Compound, Space group, System, Theory, Remark, Result
KNa2CrO4, "I-42m, no. 121", "(100) slab, 14.4 Å slab", hybrid DFT (HSE06), doubtful: it includes the strain energy of another functional's geometry, specific surface energy 0.44 J/m^2
BaMnS2O8, "R-3, no. 148", "neutral interstitial Mn, calculated in a cell of 36 atoms", DFT (PBEsol), doubtful: two programs disagree under PBEsol, net spin magnetisation per cell 20 μ_B
SnFBr, P21/m, "sheet, 3 layers", HSEsol, -, theoretical minimum direct band gap 4.178 eV
Cs2K2CdP2, "R-3m, no. 166", -, DFT-LDA, doubtful: it includes the strain energy of another functional's geometry, enthalpy of formation -0.33 eV atom⁻¹
Ba2HgIn, "Immm, no. 71", -, SCAN+rVV10, -, density of states within about 0.4 eV of the Fermi energy 0.691 states/eV per atom
Ti3Zn2O, P4132, "Cu substituting for Zn, 1 in 8", DFT (r2SCAN), -, lattice parameter a 6.786 Å; avg. dopant–NN distance (12 neighbors) 2.740 Å; ΔV/V (per-atom volumes) -0.594 %
Ba2TiTaO6, Fm-3m, "neutral Ti vacancy, 40-atom cell, from the pure elements", hybrid DFT (HSE06), doubtful: it includes the strain energy of another functional's geometry, defect formation enthalpy ΔH_f 3.99 eV
ordered In0.25Al0.75As, "P3m1, no. 156", "(11-20) slab, 6.1 Å slab", HLE16, -, ionization potential (IP) 6.56 eV
Sr2Ag3In4Sn, "P-4m2, no. 115", "neutral Sr-on-In antisite (site 1 of 3), 30-atom simulation cell, with respect to the elemental phases", DFT (PBEsol), -, defect formation enthalpy ΔH_f 0.75 eV
YTaN2O, Pmc21, -, DFT (r2SCAN), -, lattice parameter a 3.664 Å; b 6.147 Å; c lattice constant 5.783 Å
Ca2InBi5, I4/mmm, "neutral In interstitial, 32-atom cell", AM05, -, density of states within about 0.4 eV of the Fermi energy 0.483 states/eV per atom
LaPt2Zn4, "P42/mnm, no. 136", -, DFT (PBEsol), -, density of states within about 0.4 eV of the Fermi energy 0.389 states/eV per atom
LiMnSb, "P4/nmm, no. 129", "neutral Li-on-Mn antisite, 24-atom simulation cell, with respect to the elemental phases", PET-OMat-S (machine-learned potential), -, defect formation enthalpy ΔH_f -1.52 eV
A15 Cr3Pt, -, "Mn atom occupying a Pt lattice site, 1 in every 8 substituted", MACE-MPA-0 (machine-learned potential), -, energy of substitution 0.62 eV
ZnBi2F12, -, "O atom occupying a F lattice site (site 2 of 6) in a sheet, with 2.78% oxygen", hybrid DFT (HSE06), doubtful: the result may have an error that comes from the set-up or the analysis, theoretical largest energy gap near the Fermi level 3.883 eV
CaNi2Cu4, I4/mmm, "(100) surface, 9.3 Å film", vdW-DF-cx, -, density of states within about 0.2 eV of the Fermi energy 0.666 states/eV per atom